| Crystal | Symmetry | Method | Shear sound speed (polycrystalline) [km s⁻¹] | Debye temperature from elastic constants [K] |
|---|---|---|---|---|
| BaPbAlTaO6 | F-43m | MACE-MPA-0 (machine-learned potential) | 3.229 | 457.3 |